RbCrS2 (rubidium chromium sulfide) in R-3m | r²SCAN | volume per atom: 21.6 A^3/atom
BaTe2 (barium telluride) in I4/mcm | rev-vdW-DF2 | volume per atom: 38.3 A^3/atom
sellaite (MgF2) | r²SCAN | r2SCAN electronic dielectric constant: 1.95; vs expt.: electronic permittivity 1.9 (rutile)
CrSbS in P213 | r²SCAN | volume per atom: 20.1 A^3/atom